At the HSE06 level, the N-for-O substitution in amorphous In-Ga oxide with 1 In to every 2 Ga (first shell of the O site before the defect is introduced: Ga at 1.78 Å, In at 2.05 and 2.12 Å) (remark: a learned potential made the glass; not checked against measurements, and a related check on crystals missed; a single hole may be bound too weakly; one site in one model; includes a lasting rearrangement of the glass) shows a (0/+) level's depth below the conduction band minimum of 2.05 eV and a (0/+) level relative to the valence band maximum of 0.75 eV.
At the r2SCAN level, polar orthorhombic (Pca21) HfO2 with Ba on 3.12% of the cation sites and compensating vacancies on 1.56% of the O sites ((111) film at -1% biaxial strain, one quasi-random Hf31BaO63 cell, uniform polarization reversal with oxygen crossing the cation planes, through Pbcm) (remark: not checked against measurements) shows a barrier height for polarization switching of 163.2 meV per formula unit, a relative energy of the reversed state (initial state = 0, dopants not redistributed) of -2.3 meV per formula unit and a c-axis spontaneous polarization, half the polarization change on switching of 65.1 μC/cm².
At the PBEsol ΔSCF on HSE06 geometries level, an O atom (bonded to 1 Hf at 2.00 Å and 2 In at 2.18 to 2.29 Å; 0.3 Å into the InAs from the interface) in a stack of overlayer of HfO₂ on (001)-oriented InAs terminated by indium atoms (remark: atoms' shifts narrowly missed their lab check; one small model of the interface; includes this model's interface dipole) shows a ΔBE(O 1s) vs. the amorphous HfO₂ interior mean of -1.14 eV, an O 1s XPS shift (initial-state part, referenced to the average peak position inside the amorphous HfO₂ film) of -0.39 eV and a final-state screening component of the O 1s XPS shift from the mean line in the bulk-like region of the amorphous HfO₂ of -0.75 eV.
At the harmonic transition-state theory on rev-vdW-DF2 level, surface decomposition of CH₃CC* to CH₂CC* + H* on the Si termination of NbSi₂(101̄2) (remark: this method missed its lab check on barriers) shows a 200 °C forward rate constant, log10(k/s⁻¹) of 1.9, a 300 °C forward rate constant, log10(k/s⁻¹) of 3.8, a 400 °C forward rate constant, log10(k/s⁻¹) of 5.1 and a log10(k_rev/s⁻¹) at 300 °C, per site at unit coverages of 5.3.
At the r2SCAN level, a Te_O center in monoclinic Ga₂O₃ (4-fold Ga-coordinated O site, mean distance 2.01 Å, total magnetic moment 0 μB for q = +6 and 1 μB for q = +5, metastable configuration for q = +5) (remark: it has rearranged away from the named sites; the same atoms are lower as another defect; one charge is never the lowest (negative U); an unsure charge correction; from an extrapolated curve; such values missed their lab check) shows an E(q = +5, Req of q = +6) − E(q = +5, Req of q = +5) of 1.63 eV and a dimensionless Huang–Rhys coupling constant S for the defect relaxing in charge state +5 from its charge +6 geometry of 43.
According to r2SCAN on r2SCAN+rVV10 geometries, a C atom (bonded to 4 C; C-C 1.51 to 1.54 Å) of gaseous 2,2,6,6-tetramethyl-3,5-heptanedione (enol) (Hthd) (isolated molecule) has a ground-state partial charge on C from Bader analysis of 0.09 e and a net Bader charge of the core-ionized carbon atom, core-hole charge included of -1.00 e.
According to r2SCAN+rVV10, SiH₄ on clean Ti(0001) (coverage 0.84 per nm², reacted: split into SiH (on Ti) and 3 × H (on Ti), 3 Si-H bonds opened) (remark: the slab's magnetism is unchecked; the slab's magnetism is probably much exaggerated) has a ΔΦ_ads of 0.21 eV and an adsorbate magnetic moment, Hirshfeld spin analysis, magnitude of 0.03 μ_B.
According to r2SCAN+rVV10//rev-vdW-DF2, atomic Al adsorbed on Al/Ni-terminated NiAl(110) precovered with 12.2 Al per nm² (1.64 nm² cell) (remark: the same calculation in rev-vdW-DF2 missed its lab check on clean surfaces; the surface itself rearranges) has a ΔEf (reference: Al(s)) of -0.48 eV.
At the RPBE on rescaled PBEsol geometries level, the (4 3 1̄)-oriented surface of MoSi₂ (C11b structure, unreconstructed, vicinal to (110), lowest-energy edge termination in PBEsol at midway chemical potentials, whose least coordinated atom is Si with 5 neighbours, stoichiometric) (remark: not checked against measurements) shows a work function φ of 4.13 eV.
According to ωB97M-V/SMD//B3LYP-D4, the aqueous cleavage of the Zn-O bond of Zn(OH)(H2O)2-OSn(OH)3 (a cluster model of an oxide of In, Ga, Zn or Sn, such as IGZO or ITO) by F⁻ (3 additional explicit waters, etchant concentration 1 mol/L, via initial coordination of the entering group to the metal) (remark: this method missed its lab check; the change with temperature is unreliable; the metal has fewer neighbors than in many solids, so may react far more easily than its film; the metal may hold too few waters; ωB97M-V's barriers on metals are below measured ones; forms with a further bridge, which can be much lower, were left out) has a ΔG‡ at 80 °C (maximum rise in G from the reactants or any prior minimum) of 39.6 kJ/mol and a log10 of the reaction rate per bond in 1/s from the Eyring equation at 80 °C with 1 M etchant of 7.0.
At the r2SCAN+rVV10 level, a surface Rh atom (bonded to 9 Rh, and to Cl of the adsorbate; level with the adsorbate-free surface's top heavy atom; one of 6 alike) beside reacted WCl6 (split into Cl5W (on Rh) and Cl (on Rh)) on uncovered (111) face of rhodium (surface coverage 1.01 nm⁻²) (remark: other products may be lower) shows a shortest Rh-Rh bond distance of 2.63 Å, a Rh-Rh bond length (max) of 2.73 Å and a d(Rh–Cl_ads) of 2.43 Å.
At the harmonic transition-state theory on r2SCAN+rVV10//rev-vdW-DF2 level, CCC* dissociation into C2* and C* on the Al-terminated Al₃Ti(110) surface (remark: the same calculation in rev-vdW-DF2 missed its lab check on barriers; the surface itself rearranges; the barrier may be too low, as DFT didn't follow the whole path) shows a 200 °C forward rate constant, log10(k/s⁻¹) of -14.0, a 300 °C forward rate constant, log10(k/s⁻¹) of -9.2, a 400 °C forward rate constant, log10(k/s⁻¹) of -5.9 and a log10(k_rev/s⁻¹) at 300 °C, per site at unit coverages of 5.1.
At the rev-vdW-DF2//r2SCAN+rVV10 level, the removal of one surface atom as SiH2(g) on H adsorbed on clean Si(111)-2×2 (adatom and rest-atom structure), 2.6 atoms/nm² (surface unit cell of 1.53 nm²) (remark: not checked against measurements; a rebuilt layer, which a real surface needn't reach; an upper bound) shows a removal energy of the most easily removed site found, with surface species providing any ligands of 5.08 eV.
According to B2GP-PLYP-D3(BJ)//ωB97X-D3(BJ), the gas-phase dissociative ionization e⁻ + InMe(tBu) → InMe⁺ + tBu + 2 e⁻ (remark: not checked against measurements) has a thermodynamic energy threshold E_thr at 0 K of 7.97 eV.
At the LDA level, wurtzite GaN doped with 33.3% Gd on the cation sites ((0001) film, biaxial strain ε = +3%, one quasi-random cation arrangement in a Ga₃₂Gd₁₆N₄₈ cell) (remark: not checked against measurements) shows a static dielectric constant in the c-plane, strain-clamped of 13.19 and a static dielectric constant along c at fixed strain of 17.31.
According to DD-PBE0, an interstitial H2 molecule in amorphous In-Zn oxide (In:Zn = 1:5) (Fermi level at the conduction band minimum, against H2 gas) (remark: a learned potential made the glass; not checked against measurements) has a σ(E_form) over void-adjacent sites (intact H₂, q = 0) of 0.05 eV.